Computed values

Q: What does r2SCAN give for Mg3Hg3Se4Te2 (space group #156) (P = 1 GPa)?
A: The volume change is -2.096 %.

Q: What does r2SCAN give for ZnSnP14 (space group #62) (ε_[010] = -3%, uniaxial)?
A: The volume per atom is 20.8 Å³/atom.